[r²SCAN] orthorhombic calcium nickel gallium carbide (Ca2Ni2GaC) [Immm], (100) surface, 4.0 Å thick film: work function = 3.41 eV
[HSE] (110) cubic intermetallic TiMo3 surface [Fm-3m], 6.6 Å thick film: density of states within about 0.2 eV of the Fermi level = 0.872 states/eV per atom
[LDA] trigonal barium scandium titanium oxide (Ba3ScTi2O9) [P-3m1], N_i^{0}, calculated in a cell of 30 atoms (remark: doubtful): spin polarisation near the Fermi level = -0.31 %
[r²SCAN] tetragonal intermetallic MoPd6Zn [P4/mmm], W_Mo, 1 out of 4: density of states within about 0.4 eV of the Fermi level = 0.537 states/eV per atom
[HSE] rhombohedral intermetallic Ta4V9 [R-3m]: density of states within about 0.4 eV of the Fermi level = 0.756 states/eV per atom
[HSE] tetragonal intermetallic SrAg6Sn2 [P4/mmm], Va_Sn^{0}, calculated in a cell of 36 atoms: density of states within about 0.4 eV of the Fermi level = 0.293 states/eV per atom
[GGA-PBEsol] Ni6BSn2 [Fm-3m] (remark: without LO-TO splitting): top optical phonon = 647 cm-1
[r²SCAN] monoclinic Ga5AsNSb3 [Cm]: density of states within about 0.4 eV of the Fermi level = 0.081 states/eV per atom